First-principles data

compound; space group; method; atomic volume [Å^3/atom]
Ag₁₄RhI₃F₁₂; C2/m, monoclinic; DFT (r2SCAN); 16.4